Computed values

Q: What does B1WC give for a neutral In vacancy (site 3 of 5) in In5Al3P8 in Cm (32-atom cell) (remark: doubtful: the moment doesn't fit the electron count, so bands are partly filled on this k-mesh)?
A: The computed largest spacing between adjacent energy levels near the Fermi level is 1.047 eV, the computed occupied-unoccupied gap is 0.000 eV, the M<sub>tot</sub> per cell is 1.498 μ_B and the highest spin moment of any atom is 0.327 μ_B.

Task: estimate the GAM result for Zn substituting for Al in Zr2V3Al in R-3m (1 in 4).
Answer: electronic density of states near the Fermi level (within about 0.4 eV) 1.597 states/eV per atom